crystal	space group	system	theory	result
marcasite RhN2	-	+1.6% strain along [010], no Poisson relaxation	GGA-PBEsol	density of states within about 0.2 eV of the Fermi energy 0.477 states/eV per atom; ΔE vs. the undeformed cell 4.233 meV/atom; σ_uniaxial (tensile > 0) 10.01 GPa
SrHfP2O8	P-3	-	HSE12	calculated Eg 6.53 eV
Fe5Si	C2/m, monoclinic	ferromagnetic order	r²SCAN+SOC	density of states within about 0.2 eV of the Fermi energy 0.535 states/eV per atom; maximum local spin moment 2.707 μB; largest absolute orbital contribution to an atom's magnetic moment 0.058 μB
Mg2BeCd2HgTe6	Pm, monoclinic	-	r²SCAN	length of lattice vector a 7.799 Å; unit-cell edge length b 4.501 Å; lattice parameter c 11.09 Å; density 5.327 g/cm3; average nearest-neighbour interatomic distance 2.689 Å; β (conventional cell) 90.08 deg